Computed values

Calculations on a Zn atom (bonded to 4 O; 3.80 Å from the defect) at an O vacancy (charge 0; the missing O was bonded to 1 Ga and 3 Zn; nearest metals Zn at 1.6 Å, Zn at 1.7 Å, Ga at 1.8 Å, Zn at 2.3 Å and Zn at 3.5 Å) in a-GaZnO (Ga:Zn = 1:2) with LAK on r²SCAN geometries (remark: such values missed their lab check; a learned potential made the glass) yield a quadrupole coupling C_Q of ⁶⁷Zn of -21.6 MHz.
Calculations on a Zn atom (bonded to 4 O; 2.42 Å from the defect) at interstitial H (charge +1; as a hydroxyl; nearest metals Zn at 2.4 Å, Zn at 2.4 Å, Zn at 2.6 Å, Zn at 2.6 Å and In at 2.7 Å) in a-InZnO (In:Zn = 1:5) with HSE06 on r²SCAN geometries (remark: such values missed their lab check; a learned potential made the glass) yield a quadrupole coupling C_Q of ⁶⁷Zn of -14.8 MHz.
Calculations on a Zn atom (bonded to 4 O; 3.75 Å from the defect) at an O vacancy holding one H (charge -1; as H on metal; the missing O was bonded to 1 In and 3 Zn; nearest metals Zn at 1.9 Å, Zn at 2.1 Å, In at 2.3 Å, Zn at 2.4 Å and Zn at 2.8 Å) in a-InZnO (In:Zn = 1:2) with r2SCAN (remark: such values missed their lab check; a learned potential made the glass; it may ionize in a larger cell; metals trap two of the electrons, and in HSE06 such forms are almost never as stable as charge +1) yield a quadrupole coupling C_Q of ⁶⁷Zn of -15.0 MHz and a field-gradient asymmetry η of 0.81.
With HSE06 on r²SCAN geometries, we obtain for a Zn atom (bonded to 4 O; 3.70 Å from the defect) at interstitial H (charge -1; as a hydroxyl; nearest metals Zn at 2.4 Å, Zn at 2.5 Å, Zn at 2.5 Å, Zn at 2.6 Å and Ga at 2.8 Å) in a-GaZnO (Ga:Zn = 1:5) (remark: such values missed their lab check; a learned potential made the glass; metals trap two of the electrons, and in HSE06 such forms are almost never as stable as charge +1; includes a lasting rearrangement of the glass) a quadrupole coupling C_Q of ⁶⁷Zn of 15.9 MHz.
Calculations on a Zn atom (bonded to 5 O at 1.95 to 2.14 Å) in a-GaZnO (Ga:Zn = 2:1) (defect-free, quenched sample 6) with r2SCAN (remark: such values missed their lab check; a learned potential made the glass) yield a quadrupole coupling C_Q of ⁶⁷Zn of 22.2 MHz and a field-gradient asymmetry η of 0.44.